DFT results

compound & space group & system & functional & remark & result \\
\hline
GeSi$_{2}$ & C2/m & (001) plane strained biaxially by -3% & DFT (PBEsol) & doubtful: the gap is so narrow that the bands may be crossed or inverted & calculated minimum direct band gap 0.973 eV \\
YGa$_{2}$N$_{3}$ & P$\bar{3}$m1 & - & LDA (VWN)+SOC & - & effective mass of electrons 0.27 m₀ \\
SnSi2Se6 & C2 & - & DFT (PBE) & - & crystal density 4.144 g/cc; average nearest-neighbor distance 2.341 Å; cell length a 11.66 Å; unit-cell parameter b 6.031 Å; c-axis length 7.402 Å; conventional unit cell angle β 92.75 ° \\
ZnSnN2 & P3m1 & - & SevenNet-l3i5 (machine-learned potential) & - & mean atomic volume 14.1 Å³/atom \\
ordered In$_{0.5}$Ga$_{0.5}$As & P3m1 & - & PBE+D3 & - & formation energy per atom -0.27 eV atom⁻¹ \\
stishovite (SiO$_{2}$) & P4$_{2}$/mnm & - & PBE+D3(BJ) & doubtful: it includes the strain energy of another functional's geometry & energy relative to the C2221 phase -104.6 meV per atom \\
ordered GaSe$_{0.5}$S$_{0.5}$ & - & 2D slab, both in-plane lattice constants changed by +4.5% & DFT (PBEsol) & doubtful & valence band maximum below the vacuum level 5.76 eV \\
ordered Sn$_{0.2}$Si$_{0.8}$C & I$\bar{4}$m2 & - & DFT (PBE) & - & effective mass of electrons 0.30 m₀ \\